{"formula": "cubic Mn1 Ru2 Ti1", "sg": "Fm-3m, cubic", "case": "(100)-oriented surface", "xc": "r²SCAN", "surface energy [J/m²]": 2.6}
{"formula": "triclinic C1 K3 Na1 O3 S1 Se1", "sg": "P1, triclinic", "xc": "r²SCAN", "shear modulus [GPa]": 12, "Young's modulus [GPa]": 30}
{"formula": "Ta3CoB4", "sg": "Amm2", "xc": "r²SCAN", "formation energy [eV per atom]": -0.7}
{"formula": "orthorhombic Fe5 La1 P3", "sg": "Pnma, orthorhombic", "case": "(001)-oriented surface", "xc": "r²SCAN", "work function [eV]": 3.8}
{"formula": "monoclinic Ga2 O5 Ru1", "sg": "P2/m, monoclinic", "xc": "r²SCAN", "formation energy [eV per atom]": -1.7}
{"formula": "Co2InAlO6", "sg": "P21/c", "xc": "r2SCAN+U", "volume [Å³ per atom]": 9}
{"formula": "chalcopyrite ZnSnSb2", "xc": "r2SCAN+rVV10", "density [g/cm³]": 5.71, "energy above competing phases [meV/atom]": -41, "cohesive energy [eV/atom]": 2.74, "measured": "density 5.752 g/cm³ (chalcopyrite, X-ray)"}
{"formula": "CrZn3P4", "sg": "Pc", "xc": "r2SCAN+rVV10", "largest atomic moment [μB]": 3.02, "magnetisation [T]": 0.00, "lead of parallel spins over the best other order [meV per magnetic atom]": -73}
{"formula": "orthorhombic O6 Ru1 V2", "sg": "Pnnm, orthorhombic", "xc": "r2SCAN+U", "largest atomic moment [μB]": 1.01, "magnetisation [T]": 0.00, "lead of parallel spins over the best other order [meV per magnetic atom]": -10}
{"formula": "YSc2Ge", "sg": "Pnma", "xc": "r²SCAN", "formation energy [eV per atom]": -0.6}
{"formula": "tetragonal Al8 Mg15 Ni7 O15", "sg": "P4/mmm, tetragonal", "xc": "PBEsol", "formation energy [eV per atom]": -2.0}
{"formula": "Ru3Rh", "sg": "P63/mmc", "xc": "PBEsol", "net magnetic moment [μB per atom]": 0.0}
{"formula": "monoclinic Ga2 O3 Zr1", "sg": "P21/c, monoclinic", "xc": "r²SCAN", "net magnetic moment [μB per atom]": 0.0}
{"formula": "Ca2CuFeO3S", "sg": "P4/nmm", "xc": "r²SCAN", "shear modulus [GPa]": 54, "Young's modulus [GPa]": 140}
{"formula": "BaCr2SnS5", "sg": "P-1", "xc": "r²SCAN", "computed least direct gap [eV]": 1.63}
{"formula": "Mn4AsPo2", "sg": "I4/mmm", "xc": "r²SCAN", "energy above competing phases [meV/atom]": 62, "states at Fermi level [per eV per atom]": 0.37}
{"formula": "monoclinic Si1 Ti2 Zn3", "sg": "P2/m, monoclinic", "xc": "r²SCAN", "largest atomic moment [μB]": 0.58, "magnetisation [T]": 0.00, "size of the spin polarisation at Fermi level [%]": 0.00, "lead of parallel spins over the best other order [meV per magnetic atom]": -10}
{"formula": "RhSiSb", "sg": "P21", "xc": "r2SCAN+rVV10", "density [g/cm³]": 7.24, "energy above competing phases [meV/atom]": 73, "cohesive energy [eV/atom]": 4.98, "states at Fermi level [per eV per atom]": 0.11}
{"formula": "monoclinic La1 O6 V3", "sg": "P21/c, monoclinic", "xc": "HSE06", "density [g/cm³]": 5.61}
{"formula": "rhombohedral Al1 O3 Sc1", "sg": "R3c, rhombohedral", "case": "(11-20)-oriented surface", "xc": "r²SCAN", "surface energy [J/m²]": 1.7}
{"formula": "tetragonal Mn3 P2", "sg": "P42/nmc, tetragonal", "xc": "r2SCAN+rVV10", "formation energy [eV per atom]": -0.5}
{"formula": "Sc2Mn2CoGa", "sg": "C2/m", "xc": "r²SCAN", "largest atomic moment [μB]": 3.38, "magnetisation [T]": 0.78, "size of the spin polarisation at Fermi level [%]": 3, "lead of parallel spins over the best other order [meV per magnetic atom]": 31}
{"formula": "tetragonal Fe1 Mg1 Ni1 Se4 Sn1", "sg": "P4mm, tetragonal", "xc": "r2SCAN+rVV10", "largest atomic moment [μB]": 2.59, "magnetisation [T]": 0.01, "size of the spin polarisation at Fermi level [%]": 1, "lead of parallel spins over the best other order [meV per magnetic atom]": -131}
{"formula": "tetragonal Cl5 Mn2 N1 Sr2", "sg": "P-421m, tetragonal", "xc": "r2SCAN+U+rVV10", "volume [Å³ per atom]": 24}
{"formula": "tetragonal Mo1 N4 Zn4", "sg": "I-4, tetragonal", "xc": "r²SCAN", "net magnetic moment [μB per atom]": 0.0}
{"formula": "orthorhombic O3 Sr1 Zn2", "sg": "Immm, orthorhombic", "xc": "r²SCAN", "bulk modulus [GPa]": 134}
{"formula": "CaFeScO4", "sg": "P21/m", "xc": "r2SCAN+U", "formation energy [eV per atom]": -3.0}
{"formula": "tetragonal C2 Na1 O6 Sc1", "sg": "I-42d, tetragonal", "xc": "the learned potential PET-MAD, at its own relaxed structure and not DFT's", "volume in a learned potential, at its own relaxed structure [Å³ per atom]": 12.26, "formation energy in a learned potential, at its own relaxed structures [eV per atom]": -2.159, "energy above rivals in a learned potential, at its own relaxed structures [meV per atom]": 99}
{"formula": "PdGeAs2", "sg": "Pbcn", "xc": "r2SCAN+rVV10", "density [g/cm³]": 7.26, "energy above competing phases [meV/atom]": 42, "cohesive energy [eV/atom]": 3.89, "states at Fermi level [per eV per atom]": 0.13}
{"formula": "monoclinic Cl1 S1 V1", "sg": "Cc, monoclinic", "xc": "r2SCAN+rVV10", "shear modulus [GPa]": 21, "Young's modulus [GPa]": 53}
{"formula": "tetragonal Cs1 S2 V1", "sg": "I4122, tetragonal", "xc": "r2SCAN+rVV10", "largest atomic moment [μB]": 1.69, "magnetisation [T]": 0.18, "lead of parallel spins over the best other order [meV per magnetic atom]": 5}
{"formula": "Fr3KPt2BiSb3", "sg": "P21/m", "case": "(10-1) surface", "xc": "r2SCAN+rVV10", "surface energy [J/m²]": 0.3}